Q: What does HISS give for a regular Ge–Si bond in the interfacial region of SiO2 on Ge(001) (0.2 Å into the amorphous SiO2 from interface 2, at a site bonded to 2 Ge + 1 O + 1 Si, Fermi level at the VBM of Ge) (remark: one site in one model; a lower state of another sort isn't counted; not checked against measurements)?
A: The energy to form charge state 0 from the neutral as-built site is 0.00 eV.

Q: What does HSE06 give for a regular Ga atom (as a self-trapping site) near the interface of amorphous Al2O3 on amorphous InGa3Zn2O8 (4.1 Å into the amorphous InGa3Zn2O8 from interface 1, at a site bonded to 4 O, Fermi level at the VBM of amorphous InGa3Zn2O8) (remark: one site in one model; not checked against measurements)?
A: The energy to form charge state 0 from the neutral as-built site is 0.00 eV.

Task: estimate the HSE06 result for a regular Si–Si bond near the relaxed Si0.25Ge0.75(001)/SiO2 interface (0.4 Å into the Si0.25Ge0.75 from interface 1, at a site bonded to 1 Ge + 1 O + 2 Si, Fermi level at the VBM of Si0.25Ge0.75) (remark: one site in one model; not checked against measurements).
Answer: energy to form charge state 0 from the neutral as-built site 0.00 eV

Task: estimate the r2SCAN result for a regular Si atom (as a self-trapping site) near the interface of HfO2/SiO2 on Si(110) (0.2 Å into the amorphous HfO2 from interface 3, the second interface of SiO2 with HfO2, at a site bonded to 4 O, Fermi level at the VBM of Si) (remark: one site in one model; not checked against measurements).
Answer: energy to form charge state 0 from the neutral as-built site 0.00 eV